Simulation summary

compound, symmetry, system, functional, average Mössbauer isomer shift (IS) referenced to InSb [mm/s]
La3Sb3N, C2/m, 121Sb Mössbauer spectrum, r2SCAN+rVV10, -0.20
orthorhombic Ba3AlSb3, "Cmce, orthorhombic", 121Sb Mössbauer spectrum, r2SCAN+rVV10, 1.04
tetragonal Ba8AuSb5, "I-4, tetragonal", 121Sb Mössbauer spectrum, r2SCAN+rVV10, 1.11
monoclinic AuSb3Se3, "P2_1/m, monoclinic", 121Sb Mössbauer spectrum, r2SCAN+rVV10, -3.84
monoclinic ordered Ta0.5Nb0.5Sb2, "Cm, monoclinic", 121Sb Mössbauer spectrum, DFT (r2SCAN), 0.24
tetragonal NpAgSb2, "P4/nmm, tetragonal", 121Sb Mössbauer spectrum, DFT (r2SCAN), 0.01
monoclinic Sc2Pd2BiSb, "Pm, monoclinic", 121Sb Mössbauer spectrum, DFT (r2SCAN), 2.02
tetragonal SrAu2Sb2, "P4/nmm, tetragonal", 121Sb Mössbauer spectrum, r2SCAN+rVV10, -0.75
tetragonal MnPd3Sb, "P4/mmm, tetragonal", 121Sb Mössbauer spectrum, DFT (r2SCAN), 1.46
triclinic Mn3Sb5O9I3, "P-1, triclinic", 121Sb Mössbauer spectrum, r2SCAN+rVV10, -3.92
Ca2NiCu3Sb4, P-4m2, 121Sb Mössbauer spectrum, DFT (r2SCAN), 0.31
tetragonal ScAgSb2, "P4/nmm, tetragonal", 121Sb Mössbauer spectrum, DFT (r2SCAN), -0.36
Pd5Sb2, P63cm, 121Sb Mössbauer spectrum, DFT (r2SCAN), 1.57
Eu3Sb5O12, I-43m, 121Sb Mössbauer spectrum, DFT (r2SCAN), -2.84
monoclinic ordered La4Sb1.5P1.5, "C2, monoclinic", 121Sb Mössbauer spectrum, r2SCAN+rVV10, 1.29
HfCrSb4, Cm, 121Sb Mössbauer spectrum, DFT (r2SCAN), -0.96
LaZn2Sb2, Cmcm, 121Sb Mössbauer spectrum, DFT (r2SCAN), -0.26
AuSb2, Cmcm, 121Sb Mössbauer spectrum, r2SCAN+rVV10, -2.10
monoclinic Ba3Ca2Sb4, "C2/m, monoclinic", 121Sb Mössbauer spectrum, r2SCAN+rVV10, 0.96
trigonal GeSb4Te4, "P-3m1, trigonal", 121Sb Mössbauer spectrum, r2SCAN+rVV10, -4.41
Sr2Cu4SnSb3, P-4m2, 121Sb Mössbauer spectrum, DFT (r2SCAN), 1.08
La2CoNi3Sb4, P-4m2, 121Sb Mössbauer spectrum, DFT (r2SCAN), 1.28
monoclinic FeNiSb4, "P2/m, monoclinic", 121Sb Mössbauer spectrum, DFT (r2SCAN), -0.55
SrIrSb2, Cmcm, 121Sb Mössbauer spectrum, r2SCAN+rVV10, 0.67
monoclinic NiAgSb4, "P2_1/c, monoclinic", 121Sb Mössbauer spectrum, DFT (r2SCAN), -1.67
Sr2Ir4InSb3, P-4m2, 121Sb Mössbauer spectrum, DFT (r2SCAN), 2.26
tetragonal Ti10ZnSb5, "I422, tetragonal", 121Sb Mössbauer spectrum, DFT (r2SCAN), 2.33
tetragonal La2Ir4BiSb3, "P-4m2, tetragonal", 121Sb Mössbauer spectrum, DFT (r2SCAN), 2.20
orthorhombic ScFeRh2Sb2, "Pmn2_1, orthorhombic", 121Sb Mössbauer spectrum, DFT (r2SCAN), 1.99
Ba2Pt4GaSb3, P-4m2, 121Sb Mössbauer spectrum, DFT (r2SCAN), 1.12
tetragonal NdCoSb2, "P4/nmm, tetragonal", 121Sb Mössbauer spectrum, DFT (r2SCAN), 0.17
monoclinic Ni5Sb2, "C2/m, monoclinic", 121Sb Mössbauer spectrum, DFT (r2SCAN), 2.80